{"formula": "WNbS₂Se₂", "sg": "P3m1, No. 156", "case": "neutral Se antisite on the S site (next to 3 Nb), 24-atom cell", "xc": "DFT-LDA", "N(E) within ~0.4 eV of E_F [states/eV per atom]": 0.381}